First-principles data

crystal	case	method	remark	electric quadrupole interaction constant C_Q(⁶⁷Zn) [MHz]
non-crystalline In-Zn oxide of metal composition In:Zn = 1:5	Zn atom (bonded to 4 O; 3.56 Å from the defect) at an O vacancy holding one H (charge +1; as H on metal; the missing O was bonded to 4 Zn; nearest metals Zn at 1.9 Å, Zn at 2.0 Å, Zn at 2.2 Å, Zn at 2.3 Å and Zn at 2.7 Å)	LAK on r2SCAN geometries	such values missed their lab check; a learned potential made the glass	17.4
non-crystalline Ga-Zn oxide of metal composition Ga:Zn = 1:1	Zn atom (bonded to 4 O; 3.34 Å from the defect) at an O vacancy holding one H (charge -1; as H on metal; the missing O was bonded to 2 Ga and 2 Zn; nearest metals Ga at 1.7 Å, Zn at 2.1 Å, Ga at 2.3 Å, Zn at 2.4 Å and Zn at 2.8 Å)	LAK on r2SCAN geometries	such values missed their lab check; a learned potential made the glass; it may ionize in a larger cell; metals trap two of the electrons	-16.8